Calculated properties

An ordered monolayer of the phosphonic acid C2H7O3P (R-PO(OH)2 → RPO3H* + ½ H2, R = ethyl) on (111) face of bare copper (molecules packed at 4.55 per nm², 1 to a cell) was studied in rev-vdW-DF2 (remark: this kind of calculation missed its lab check; such changes were mostly too negative), where its work function shift relative to the uncoated surface equals -1.13 eV.
An ordered monolayer of the amine C6H7N (R-NH2 → RNH2*, R = phenyl) on (0001) face of bare ruthenium (molecules packed at 3.97 per nm², 2 to a cell) was studied in optB88-vdW on rev-vdW-DF2 geometries (remark: this kind of calculation missed its lab check; such changes were mostly too negative; noisy by about 0.05 eV), where its work function shift relative to the uncoated surface equals -2.24 eV.
Within r2SCAN+rVV10 on rev-vdW-DF2 geometries, an ordered monolayer of the phosphonic acid C8H19O3P (R-PO(OH)2 → RPO3* + H2, R = octyl) on (110) face of bare molybdenum (molecules packed at 3.58 per nm², 1 to a cell) (remark: this kind of calculation missed its lab check; such changes were mostly too negative) is found to have a work function shift relative to the uncoated surface of -1.91 eV.
An ordered monolayer of the carboxylic acid C13H26O2 (R-COOH → RCOO* + H*, R = dodecyl, H* on a surface anion) on unfunctionalized Cu2O(111) (molecules packed at 3.23 per nm², 1 to a cell) was studied in rev-vdW-DF2 (remark: this kind of calculation missed its lab check; such changes were mostly too negative; a non-stoichiometric surface may be more stable; protons moved, so the layer isn't quite the equation's product; includes a rearrangement of the surface), where its WF shift vs. uncoated substrate (flat-band vacuum-level step) equals -1.15 eV.
An ordered monolayer of the alcohol C10H5F17O (R-OH → RO* + H*, R = 1H,1H,2H,2H-perfluorodecyl, H* on a surface anion) on bare α-Al2O3(0001) slab (molecules packed at 2.56 per nm², 1 to a cell) was studied in rev-vdW-DF2 (remark: this kind of calculation missed its lab check; such changes were mostly too negative), where its WF shift vs. uncoated substrate (flat-band vacuum-level step) equals -0.22 eV.
An ordered monolayer of the thiol C12H23F3S (R-SH → RS* + H*, R = 12,12,12-trifluorododecyl, H* on a surface anion) on bare monoclinic HfO2(001) (3.79 molecules per nm², 1 per cell) was studied in rev-vdW-DF2 (remark: this kind of calculation missed its lab check; such changes were mostly too negative), where its WF shift vs. uncoated substrate (flat-band vacuum-level step) equals 1.36 eV.
An ordered monolayer of the amine C10H6F17N (R-NH2 → RNH2*, R = 1H,1H,2H,2H-perfluorodecyl) on bare W(110) (2.83 molecules per nm², 1 per cell) was studied in optB88-vdW on rev-vdW-DF2 geometries (remark: this kind of calculation missed its lab check; such changes were mostly too negative; noisy by about 0.05 eV), where its work function shift relative to the uncoated surface equals -1.37 eV.
An ordered monolayer of the alkyne C14H26 (R-C≡CH → RCC* + ½ H2, R = dodecyl) on bare TiN(100) (4.48 molecules per nm², 2 per cell) was studied in BEEF-vdW on rev-vdW-DF2 geometries (remark: this kind of calculation missed its lab check; such changes were mostly too negative), where its work function shift relative to the uncoated surface equals 0.80 eV.
Within r2SCAN+rVV10 on rev-vdW-DF2 geometries, an ordered monolayer of the thiol C18H38S (R-SH → RS* + H*, R = octadecyl, H* on a surface anion) on unfunctionalized AlN(10-10) (molecules packed at 4.32 per nm², 2 to a cell) (remark: this kind of calculation missed its lab check; such changes were mostly too negative) is found to have a WF shift vs. uncoated substrate (flat-band vacuum-level step) of -0.45 eV.
An ordered monolayer of the carboxylic acid C13H10O2 (R-COOH → RCOO* + H*, R = biphenyl-4-yl, H* on a surface anion) on bare anatase TiO2(101) (3.45 molecules per nm², 2 per cell) was studied in optB88-vdW on rev-vdW-DF2 geometries (remark: this kind of calculation missed its lab check; such changes were mostly too negative; protons moved, so the layer isn't quite the equation's product), where its WF shift vs. uncoated substrate (flat-band vacuum-level step) equals -1.82 eV.
Within rev-vdW-DF2, an ordered monolayer of the silanetriol C6H8O3Si (O-H* + R-Si(OH)3 → O-Si(OH)2R* + H2O, R = phenyl) on α-quartz SiO2(0001) with a surface concentration of geminal silanols of 9.7 × 10¹⁴ cm⁻² (molecules packed at 4.87 per nm², 2 to a cell) (remark: this kind of calculation missed its lab check; such changes were mostly too negative; the silanes aren't cross-linked; includes a rearrangement of the surface) is found to have a WF shift vs. uncoated substrate (flat-band vacuum-level step) of -1.84 eV.